DFT results

* a-InGaO (In:Ga = 1:1), In atom (with a share of the trapped electrons; neighbours O at 2.21, 2.21, 2.24 and 2.50 Å; H at 2.03 Å; nearest metal Ga at 2.71 Å; 1.71 Å from the defect) at an O vacancy with one H 2.1 Å away (charge -1; as H on metal; the missing O was bonded to 1 In and 2 Ga; the metals nearest to the vacant site are Ga at 1.4 Å, In at 1.7 Å, Ga at 2.5 Å, Ga at 3.4 Å and Ga at 3.4 Å): LAK on r2SCAN geometries (remark: such values missed their lab check, which had only other elements; a learned potential made the glass; the structure isn't a minimum in HSE06; metals trap two of the electrons, and in HSE06 such forms are almost never as stable as charge +1) ¹¹⁵In nuclear quadrupole coupling constant (C_Q) -260 MHz, electric-field-gradient (EFG) asymmetry η 0.76
* a-InZnO (In:Zn = 2:1), In atom (bonded to 5 O at 2.06 to 2.24 Å) (the lower in coupling of 2 such), defect-free, quenched sample 8: r2SCAN with semicore states (remark: such values missed their lab check, which had only other elements; a learned potential made the glass) ¹¹⁵In nuclear quadrupole coupling constant (C_Q) -176 MHz
* a-InZnO (In:Zn = 5:1), In atom (bonded to 6 O at 2.10 to 2.23 Å), defect-free, quenched sample 4: LAK on r2SCAN geometries (remark: such values missed their lab check, which had only other elements; a learned potential made the glass; the sign means little, as η is near 1) ¹¹⁵In nuclear quadrupole coupling constant (C_Q) 104 MHz
* In$_2$O$_3$ with an amorphous structure, In atom (bonded to 6 O; 2.62 Å from the defect) at an O vacancy with one H 2.1 Å away (charge -1; as H on metal; the missing O was bonded to 3 In; the metals nearest to the vacant site are In at 1.6 Å, In at 1.8 Å, In at 2.1 Å, In at 3.6 Å and In at 3.8 Å): HSE06 on r2SCAN geometries (remark: such values missed their lab check, which had only other elements; a learned potential made the glass; it may ionize in a larger cell; metals trap two of the electrons, and in HSE06 such forms are almost never as stable as charge +1) ¹¹⁵In nuclear quadrupole coupling constant (C_Q) -286 MHz
* amorphous In-Ga-Zn-O (In:Ga:Zn = 3:1:2), In atom (with a share of the trapped electrons; neighbours O at 2.15, 2.16, 2.22 and 2.22 Å; nearest metal In at 2.73 Å; 2.15 Å from the defect) at an O vacancy holding one H (charge -1; as H on metal; the missing O was bonded to 3 In and 1 Ga; nearest metals In at 2.0 Å, Ga at 2.1 Å, In at 2.2 Å, In at 2.2 Å and Zn at 3.3 Å): HSE06 on r2SCAN geometries (remark: such values missed their lab check, which had only other elements; a learned potential made the glass; it may ionize in a larger cell; metals trap two of the electrons, and in HSE06 such forms are almost never as stable as charge +1) ¹¹⁵In nuclear quadrupole coupling constant (C_Q) -269 MHz, electric-field-gradient (EFG) asymmetry η 0.56
* amorphous In-Ga-Zn-O (In:Ga:Zn = 1:4:1), In atom (with a share of the trapped electrons; neighbours O at 2.19, 2.22, 2.23, 2.37 and 2.49 Å; nearest metal Zn at 2.61 Å; 3.01 Å from the defect) at interstitial H (charge -1; as a hydroxyl; nearest metals Ga at 2.2 Å, Ga at 2.7 Å, Ga at 2.7 Å, Ga at 2.8 Å and In at 3.0 Å): HSE06 on r2SCAN geometries (remark: such values missed their lab check, which had only other elements; a learned potential made the glass; metals trap two of the electrons, and in HSE06 such forms are almost never as stable as charge +1; includes a lasting rearrangement of the glass) ¹¹⁵In nuclear quadrupole coupling constant (C_Q) -350 MHz, electric-field-gradient (EFG) asymmetry η 0.45
* a-InZnO (In:Zn = 1:2), In atom (bonded to 6 O at 2.11 to 2.27 Å) (the lower in coupling of 2 such), defect-free, quenched sample 3: LAK on r2SCAN geometries (remark: such values missed their lab check, which had only other elements; a learned potential made the glass; the sign means little, as η is near 1) ¹¹⁵In nuclear quadrupole coupling constant (C_Q) 60 MHz
* amorphous InGaZnO$_4$ with a low mass density of 5.24 g cm⁻³, In atom (with a share of the trapped electrons; neighbours O at 2.14, 2.14, 2.14 and 2.61 Å; nearest metal In at 2.86 Å; 1.62 Å from the defect) at an O vacancy with one H 2.6 Å away (charge -1; as H on metal; the missing O was bonded to 2 In and 2 Zn; the metals nearest to the vacant site are In at 1.6 Å, In at 2.0 Å, Zn at 2.2 Å, Zn at 2.3 Å and Ga at 3.4 Å): LAK on r2SCAN geometries (remark: such values missed their lab check, which had only other elements; a learned potential made the glass; metals trap two of the electrons, and in HSE06 such forms are almost never as stable as charge +1) ¹¹⁵In nuclear quadrupole coupling constant (C_Q) -350 MHz, electric-field-gradient (EFG) asymmetry η 0.36